First-principles data

tetragonal PbTiO3(100) contacted by L21 Co2FeAl(100) by r2SCAN+rVV10 with HSE06 band edges (remark: this method failed a lab check: a barrier's change between two metals on one substrate) → barrier height ΦBn 1.06 eV, barrier height ΦBp 1.80 eV
tetragonal MgF2(110) contacted by hexagonal Pt2Si3(0001) by r2SCAN+rVV10 with HSE06 band edges (remark: this method failed a lab check: a barrier's change between two metals on one substrate) → barrier height ΦBn 2.54 eV, barrier height ΦBp 7.09 eV
phosphorene monolayer on a V(110) electrode by r2SCAN+rVV10 (remark: the sheet didn't stay whole) → unrelaxed W_sep 5.92 J/m², equilibrium interlayer distance deq 1.74 angstrom, WF of the contact 4.93 eV, vacuum level shift on adding the 2D layer -0.513 eV
cubic ZnSe(100)/cubic GaAs(100) stack, coincidence cell 2 by r2SCAN+rVV10 with HSE06 band edges → valence band offset Ev(ZnSe) − Ev(GaAs) -0.611 eV, conduction band offset Ec(ZnSe) − Ec(GaAs) 0.425 eV; vs experiment: the interface of GaAs with ZnSe: valence band offset = 0.95 eV (GaAs's edge is the higher), conduction band offset = 0.05 eV (in size, crystalline ZnSe on GaAs(100), photoemission)
cubic Sc3InN(100)/bcc Mo(100) interface, coincidence cell 4 by r2SCAN+rVV10 → work of separation W_sep 3.70 J/m², closest atomic contact across the interface 2.24 angstrom, work function difference (Sc3InN minus Mo) -0.635 eV
P4/mmm NbIr(101) on Pm-3m BaZrO3(100), fit 3 by r2SCAN+rVV10 → closest atomic contact across the interface 2.01 angstrom, interface dipole potential 1.54 eV
I41/a SrZnF4(001) on P-31m PbSb2O6(10-12) by r2SCAN+rVV10 → work of separation W_sep 1.09 J/m², closest atomic contact across the interface 2.04 angstrom, interface dipole potential -0.822 eV
La3Ga4 in Immm by r2SCAN+rVV10 → r2SCAN+rVV10 work of adhesion to MgO(001) 0.54 J/m²
cubic ScPdSb(110)/cubic CdTe(110) interface by r2SCAN+rVV10 → work of separation W_sep 1.43 J/m², closest atomic contact across the interface 2.76 angstrom, interface dipole potential 0.0348 eV
hcp Er(0001)/hexagonal AlN(0001)A interface by r2SCAN+rVV10 → closest atomic contact across the interface 2.23 angstrom, interface dipole potential 0.316 eV
cubic NaCl(100)/orthorhombic BaTiO3(100) interface, coincidence cell 3 by r2SCAN+rVV10 → work of separation W_sep 0.410 J/m², closest atomic contact across the interface 2.49 angstrom, interface dipole potential -0.293 eV
bcc Nb(110)/hexagonal MgTe(10-10) interface by r2SCAN+rVV10 (remark: this method failed a lab check: work of separation) → work of separation W_sep 1.41 J/m²
spinel MgSc2S4(100) contacted by cubic FeNi3(100) by r2SCAN+rVV10 with HSE06 band edges (remark: this method failed a lab check: a barrier's change between two metals on one substrate) → barrier height ΦBn 0.261 eV, barrier height ΦBp 2.35 eV
Fm-3m BaSe(100) on Fm-3m SrTe(100), fit 2 by r2SCAN+rVV10 with HSE06 band edges → valence band offset Ev(BaSe) − Ev(SrTe) -0.503 eV, conduction band offset Ec(BaSe) − Ec(SrTe) -0.0336 eV
Pm-3m YMg(110) on F-43m BN(110) by r2SCAN+rVV10 with HSE06 band edges (remark: this method failed a lab check: a barrier's change between two metals on one substrate) → barrier height ΦBn 2.48 eV, barrier height ΦBp 3.31 eV
Fd-3m LaMg2(110) on P-4m2 CdZnTe2(112) [zincblende (110)] by r2SCAN+rVV10 (remark: this method failed a lab check: work of separation) → work of separation W_sep 1.55 J/m²